Computed values

Compound, Space group, System, Functional, Theoretical band gap [eV]
Pb5SrTe6, C2/m, biaxially strained by +3% in the (010) plane, r2SCAN meta-GGA, 1.4
Au3Pt2, R-3m, -, OFR2, 0.0
YNa2RbCl6, R3, -, DFT (PBEsol), 5.3
AlSCl, C2/m, -, HSE06+D3(BJ), 4.9
CdPb4S3Se2, I4mm, -, HSE06 hybrid DFT, 0.8
MoTa3As4, C2, -, HSE06 hybrid DFT, 0.0
Hf2VAu, P4/mmm, -, HSE06 hybrid DFT, 0.0
ordered In0.25Al0.75Sb0.5P0.5, P3m1, uniaxial strain ∥ [1-100]: +1.5%, DD-RSH-CAM, 0.7